Simulation summary

PtNi in P2, #3 by r2SCAN -> mean Bader basin volume (Ni) 10.5 Å³, mean Bader basin volume (Pt) 16.0 Å³